First-principles data

Task: estimate the PET-OMAD-S (machine-learned potential) result for In2Ga2AlAs5 in I-4m2.
Answer: bulk modulus 60 GPa

Q: What does DFT-LDA give for VAu in P4/nmm (on the lattice of TiAu)?
A: The net moment is 0.22 μB/atom.

Task: estimate the AM05 result for KVCl6 in R-3 (remark: doubtful: it relaxed to a cell whose proportions differ from the given one's by over 8%).
Answer: volume 31.6 Å³/atom

Q: What does GGA-PBEsol give for LaSc2Al3 in P4/mmm?
A: The density of states within about 0.2 eV of the Fermi level is 0.511 states/eV per atom, the shear modulus (Hill average) is 39.02 GPa, the Young's modulus (Hill average) is 98.60 GPa, the elastic constant C11 is 84.37 GPa, the elastic constant C12 is 59.76 GPa and the elastic constant C13 is 60.19 GPa.

Q: What does rSCAN give for Ti2Pt2GeSi in R3m?
A: The energy of formation is -1.00 eV/atom.

Q: What does DFT-LDA give for YScGa2N4 in C2/m?
A: The volume is 11.0 Å³/atom.

Task: estimate the r²SCAN result for Mg2Zn4S5Te in P3.
Answer: hole mass (harmonic mean over directions) 0.487 m_e

Task: estimate the HSE result for AgScO2 in P6_3/mmc.
Answer: density 5.508 g/cm³, mean distance to the nearest neighbour 2.087 Å, lattice constant a 3.224 Å, lattice constant c 12.38 Å and mean distance from the Sc site to its 6 nearest neighbours 2.122 Å

Q: What does GGA-PBEsol give for Ga5PAs3Sb in Imm2?
A: The energy of formation is -0.27 eV/atom.

Task: estimate the r²SCAN result for SrAg2PbCl6 in R-3.
Answer: lowest optical phonon at the zone centre (negative if imaginary) 38.33 cm⁻¹

Task: estimate the r²SCAN result for Ge6SiC in R3m (+1% uniaxial strain along [0001]).
Answer: volume 19.8 Å³/atom

Task: estimate the r²SCAN result for MoO3 in P63 (-1.2% biaxial strain in the (10-10) plane).
Answer: lattice constant c 4.574 Å, density 4.981 g/cm³, mean distance to the nearest neighbour 1.759 Å, shortest distance from Mo to its first shell of neighbours 1.757 Å, longest distance from Mo to its first shell of neighbours 1.762 Å and strain normal to the (10-10) plane 0.655 %
In the lab, unstrained MoO3 (molybdite, Pnma) shows a density of 4.71 g/cm³ (299 K, X-ray density).